DFT results

Compound  System  Theory  Remark  Bond length C-H [Å]  Bond length C-N [Å]  Bond length C-C [Å]  Height above the adsorbate-free surface's top heavy atom [Å]
clean Ge(100)-p(2×2) with buckled dimers  C atom (in C6H14N; bonded to H, N and 2 C; one of 2 alike) of the adsorbed product of the step SiH3(NiPr2) → SiH3* + NiPr2*, surface coverage 0.78 nm⁻²  r2SCAN+rVV10  the product may have lower forms  1.09  1.47  1.53  1.9